Simulation summary

When CoMn₂S₄ [C2/m, monoclinic] is calculated with PBEsol (remark: not the ground state), the average bond length from Mn to its 6 closest atoms is 2.290 Å. We ran PBEsol on Mn3CrAl4B4 [Cm] and found that its average bond length from Mn to its 6 closest atoms is 2.108 Å and its average bond length from Cr to its 6 closest atoms is 2.108 Å.